Task: estimate the DLPNO-CCSD(T)/CBS//B3LYP-D4 plus ωB97M-V/SMD solvation result for the Si(NH2)3-NH2 + H3O⁺ acid hydrolysis reaction in water (Si–N cleavage, silicon nitride cluster model) (1 explicit waters beyond the reactants, c(etchant) = 1 mol/L, associative) (remark: this method missed its lab check; with so few waters the separated reactants lie too high, so the etchant seems too reactive).
Answer: Gibbs free energy of the product complex relative to the separated reactants at 25 °C -165.9 kJ mol⁻¹

Q: What does DD-PBE0 on HSE06 geometries give for Nb on Hf's site next to interstitial F in monoclinic HfO2 (P21/c) (charge -2, spin 1, about C1 symmetry, nucleus: Hf with 7 O at 2.07 to 2.23 Å, 3.47 Å from the atom with the most spin)?
A: The integrated spin magnetization in the atom's Voronoi volume is 0.006 electrons.

Task: estimate the DD-PBE0 on HSE06 geometries result for a Hg-for-Ga substitution (Hg_{Ga}) in wurtzite gallium(III) nitride (P63mc) (charge 0, spin 1/2, about Cs symmetry, nucleus: Ga with 4 N at 1.94 to 1.95 Å, 1.95 Å from the atom with the most spin).
Answer: ⁶⁹Ga quadrupolar coupling constant CQ 12.8 MHz and integrated spin magnetization in the atom's Voronoi volume -0.003 electrons

Q: What does ωB97X-D3(BJ) give for the gas-phase reaction Ru(dmpd)2 + Si(NH2)4 → Ru(dmpd)(NH2) + Si(NH2)3(CH(C(CH2)(CH3))2) (second reactant: a molecular model of an amino group; surface modeled: silicon nitride; dmpd: 2,4-dimethylpentadienyl)?
A: The entropy of reaction at 298 K and 1 bar is 78.7 J/(mol K) and the change in zero-point energy on reaction is -9.0 kJ mol⁻¹.

Task: estimate the DFT (r2SCAN) result for an O atom (bonded to 1 In and 3 Zn; 2.70 Å from the defect) at an O vacancy (charge 0; the missing O was bonded to 1 In and 2 Zn; nearest metals Zn at 1.7 Å, In at 1.8 Å, Zn at 2.4 Å, In at 3.5 Å and In at 3.5 Å) in amorphous In-Zn mixed oxide with a molar In-to-Zn ratio of 2:1 (remark: not checked against measurements; a learned potential made the glass; includes a lasting rearrangement of the glass; with the core hole its sign may differ).
Answer: initial-state O 1s core-level binding energy shift relative to the O average in the defect-free film 0.00 eV and initial-state O 1s core-level shift (CLS) from the same atom's binding energy in the pristine structure 0.30 eV

Q: What does LAK on r2SCAN geometries give for rutile-phase GeO2 (space group P42/mnm) with 2.08% of the O atoms replaced by Cl (1.5×10²¹ cm⁻³) (periodic neutral impurities, r2SCAN lattice of the undoped host, spin-orbit coupling neglected) (remark: the same calculation in HSE06 missed its lab check)?
A: The shift of the absorption onset to higher energy on filling the rigid bands of the undoped host with as many electrons is 1.502 eV, the rigid-band electron optical effective mass of the undoped host at equal carrier density is 0.490 m₀ and the unscreened plasma energy Ep for an equal density of conduction electrons in the frozen band structure of the undoped crystal is 2.05 eV.

Q: What does rev-vdW-DF2 give for the reaction CH3C(O)O* + O* → CH2C(O)O* + OH* on Rh(100) (remark: not checked against measurements)?
A: The surface reaction energy ΔE, each adsorbate in its own cell is -0.04 eV.

Task: estimate the DFT (r2SCAN) result for W at the Rh(111)/TaN(0001) coincidence interface with N-terminated WC-type TaN (area per solute 1.00 nm², supercell with 16:13 surface cells, rotation angle 13.9°, in-plane strains in TaN of 1.5% and 1.5%) (remark: not checked against measurements; an idealized interface, with no sites tried inside the TaN).
Answer: minimum segregation energy over all sites, relative to a substitutional site in bulk Rh (negative if bound) -0.30 eV